formula & space group & system & method & remark & result \\
\hline
Lu2O2Cl5 & No. 65 & - & HSE06 & - & calculated bandgap energy 0.0 eV \\
NbVI6 & No. 162 & - & r2SCAN+D3(BJ) & doubtful: the gap is so narrow that the bands may be crossed or inverted & calculated bandgap energy 0.1 eV \\
BaSrPdAg3Ga4 & I212121 & +4.5% uniaxial strain along [001], other dimensions held & r²SCAN & - & DOS within ~0.4 eV of E_F 0.506 states/eV per atom; energy difference ΔE with respect to the unstrained lattice 9.004 meV atom⁻¹; uniaxial stress (tension positive) 2.844 GPa \\
Ag4Hf2Se5S & No. 6 & - & PBEsol & - & mass density 6.841 g/cm³; nearest-neighbor distance averaged over all atoms 2.545 angstrom; cell parameter a 7.161 angstrom; lattice parameter b 3.761 angstrom; cell parameter along the c axis 10.96 angstrom; ∠(a, c) of the conventional cell 92.21 deg \\
V2CrGaO6 & R3 & - & mBEEF & - & optical reflectivity at a wavelength of 589 nm 16.91 %; refractive index n (λ = 589 nm) 2.394; extinction coefficient κ (λ = 589 nm) 0.075; refractive index n (λ = 193 nm) 2.466; extinction coefficient κ (λ = 193 nm) 1.114 \\
Zn3InAlS6 & No. 146 & - & PET-OMat-S (machine-learned potential) & - & C44 23.06 GPa; Poisson's ratio (Hill) 0.255; aggregate compressional wave velocity V_P 4.590 km s⁻¹; transverse wave speed c_T in a polycrystalline solid 2.631 km s⁻¹; Debye temperature Θ_D from the average sound velocity 309.9 K \\
V15Cr & Cmmm & - & PET-OMat-S (machine-learned potential) & - & atomic volume 13 Å³/atom \\
C8H7ClO2Ru & No. 2 & pressurized to 2 GPa & rVV10 & doubtful & electron effective mass 3.08 m_0 \\